Calculated properties

Within HSE06-D3(BJ)//r2SCAN+rVV10, the reaction WCl5 → WCl4* + Cl* (dissociative adsorption) on bare α-Al2O3(0001) (cell area 1.37 nm²) (remark: r2SCAN+rVV10 missed its lab check on barriers) is found to have an E_act (adsorbed reactants → TS) of 0.13 eV, a transition state energy ETS referenced to the non-interacting reactants of -3.14 eV and a reverse barrier of 0.35 eV.
Within r2SCAN+rVV10, the reaction N-SiH2(NHtBu)* + H → N-SiH(NHtBu)* + H2 (hydrogen abstraction by a radical; following N-H* + SiH2(NHtBu)2 → N-SiH2(NHtBu)* + tBuNH2; the grafted Si is bonded to one NH of the surface) on β-Si3N4(0001) slab with 6.0 NH2 and 6.0 NH surface sites per nm² (cell area 1.50 nm²) (remark: not checked against measurements) is found to have an E_act (adsorbed reactants → TS) of 0.05 eV, a transition state energy ETS referenced to the non-interacting reactants of -0.11 eV, a reverse barrier height measured from the adsorbed product state of 0.58 eV and an overall activation energy (maximum energy increase from any state to any later state, including desorption) of 0.05 eV.
The etch step (*Ge)GeH2F + HF(g) → *GeH + GeH2F2(g) (HF breaking the last Ge-Ge back bond) on Ge(111), with one H on each top Ge atom (1.25 nm² cell) was studied in rev-vdW-DF2//r2SCAN+rVV10 (remark: r2SCAN+rVV10 missed its lab check on barriers), where its E_act (adsorbed reactants → TS) equals 1.64 eV, its transition state energy ETS referenced to the free reactants equals 1.26 eV and its activation energy of the reverse reaction starting from the adsorbed products equals 1.37 eV.
Within PBE0-D3(BJ) on r2SCAN+rVV10 geometries, the reaction Si-O + HCl → Si-Cl + H-O of one molecule with one Si-O bond in vitreous HfSiO4 (arithmetic mean across 2 typical bonds) (remark: barely checked against measurements; a learned potential made the glass; probably about 0.2 eV too low, to judge by coupled cluster on molecules; the search is unsure in glasses with a metal; many such bonds gave no path; the molecule may have easier ways to react; at some sites the attacked bond doesn't fully break; at some sites it includes the molecule's move from another atom, where it may react more easily) is found to have an E_act with respect to the molecule's most favorable state next to the bond of 1.30 eV.
Within ωB97M-V//r2SCAN+rVV10 with a CCSD(T) cluster correction, the ligand transfer F* + BI3 → I* + BFI2, which hands I to a top Si atom (originally bonded to 3 O and 1 F) on α-cristobalite SiO2(101) slab with a surface concentration of 4.9 F atoms per nm² (1.63 nm² supercell) (remark: r2SCAN+rVV10 missed its lab check on barriers) is found to have an E(TS) − E(adsorbed state) of 1.66 eV, an apparent activation barrier relative to the separated reactants of 1.23 eV, an activation energy of the reverse reaction, measured from the adsorbed products of 1.56 eV and an overall energy barrier, desorption included (largest energy rise from any state to any later state) of 1.66 eV.
The reaction Si-H* + Zr(MeCp)2Me(OMe) → Si-Zr(MeCp)2(OMe)* + CH4 (ligand exchange on a hydrogen-ended surface) on hydrogen-passivated Si(100)-2×1 surface with one H bonded to each dimer Si atom (cell area 1.18 nm²) was studied in RPBE//r2SCAN+rVV10 (remark: not checked against measurements; crowded by its periodic images), where its E_act (adsorbed reactants → TS) equals 1.71 eV, its transition state energy ETS referenced to the non-interacting reactants equals 2.17 eV, its reverse barrier height measured from the adsorbed product state equals 1.70 eV and its overall activation energy (maximum energy increase from any state to any later state, including desorption) equals 2.17 eV.
The etch step NF3(g) → F (on 1 C) + NF2 (near the surface, with no covalent bond to it) (NF3 breaking its N-F bond) on bare C(100) (2×1) diamond surface with symmetric, unbuckled dimers (cell area 1.01 nm²) was studied in HSE06-D3(BJ)//r2SCAN+rVV10 (remark: not checked against measurements; r2SCAN+rVV10's magnetism here may be an artefact), where its E_act (adsorbed reactants → TS) equals 0.63 eV, its transition state energy ETS referenced to the free reactants equals 0.53 eV and its overall activation energy (maximum energy increase from any state to any subsequent state) equals 0.63 eV.
The reaction GeH4(g) → GeH3* + H* (dissociative adsorption; GeH3 goes to the N atom and H to the Al atom) at two bonded surface atoms (bare Al and bare N) on clean AlN(11-20) (1.07 nm² cell) was studied in rev-vdW-DF2//r2SCAN+rVV10 (remark: r2SCAN+rVV10 missed its lab check on barriers), where its E_act (adsorbed reactants → TS) equals 0.62 eV, its transition state energy ETS referenced to the non-interacting reactants equals 0.07 eV and its reverse barrier equals 1.15 eV.